| crystal | space group | case | method | nearest C–Si separation [angstrom] | displacement of C from the ideal lattice site [angstrom] |
|---|---|---|---|---|---|
| NiSi | Pnma, No. 62 | Ge_Si–C_Ni pair with C off-center, isostructural with MnP, 96 sites per supercell, pair at 4.18 Å with a nominal site separation of 3.48 Å, coordination shells sharing no host atoms, 4 silicon and 1 nickel atoms around the carbon | r²SCAN | 1.89 | 0.92 |